Within HSE06, Ca2Pd6Ga in C2/m, no. 12 (+2% uniaxial strain along [100]) is found to have a volume of 18.4 Å^3/atom.
NpSi3 in P4/mmm, no. 123 (+1.6% biaxial strain in the (001) plane) was studied in PBEsol+D3(BJ), where its volume equals 15.2 Å^3/atom.